First-principles data

interstitial H in non-crystalline In-Ga oxide of metal ratio In:Ga = 3:1 (structure 4, 180 atoms per cell) was studied in HISS + transition-state theory with r2SCAN prefactors (remark: a learned potential made the glass; the activation energy is too high, to judge by measurements; corrected for the glass's own relaxation), where its log10 of the Arrhenius prefactor of the diffusivity in cm²/s for charge +1 between 100 and 400 °C equals -1.9.
interstitial H in non-crystalline In-Zn oxide of metal ratio In:Zn = 5:1 (structure 4, 174 atoms per cell) was studied in HSE06 + transition-state theory with r2SCAN prefactors (remark: a learned potential made the glass; the activation energy is too high, to judge by measurements), where its log10 of the Arrhenius prefactor of the diffusivity in cm²/s for charge +1 between 100 and 400 °C equals -2.2.